Calculated properties

Within PET-MAD-S 1.6 (machine-learned potential), rhombohedral VGe$_2$Sb(11$\bar{2}$0) (R3m, #160) (thickness t = 5.4 Å) is found to have a surface energy γ of 0.68 J/m^2. Within MACE-MPA-0 (machine-learned potential), orthorhombic RuNiSi$_2$(010) (Pmn2$_1$, #31) (thickness t = 16.4 Å) is found to have a surface energy γ of 2.39 J/m^2. Within PBE, the (11-20) surface of TlAlPAs (P3m1) (12.3 Å film) (remark: doubtful: it includes the strain energy of another functional's geometry) is found to have a surface energy γ of 0.28 J/m^2. Within PBEsol, rhombohedral LaNi$_2$Si(11$\bar{2}$0) (R$\bar{3}$m, #166) (thickness t = 4.0 Å) is found to have a surface energy γ of 1.65 J/m^2. cubic Be$_3$Mn(111) (Pm$\bar{3}$m, #221) (thickness t = 5.6 Å) was studied in r2SCAN (remark: doubtful: it includes the strain energy of another functional's geometry), where its surface energy γ equals 2.73 J/m^2. The (110) facet of white tin (tin) (thickness t = 4.1 Å) was studied in PBEsol, where its surface energy γ equals 0.58 J/m^2. When Sn (I41/amd) is measured, the mean surface energy is 0.68 J/m² (solid at melting point). Within PBE, delafossite PdCoO$_2$(11$\bar{2}$0) (R$\bar{3}$m, #166) (thickness t = 7.0 Å) (remark: doubtful: it includes the strain energy of another functional's geometry) is found to have a surface energy γ of 1.44 J/m^2. Within CHGNet 0.3.0 (machine-learned potential), B20 cobalt monosilicide(001) (P2$_1$3, #198) (thickness t = 8.9 Å) is found to have a surface energy γ of 0.94 J/m^2.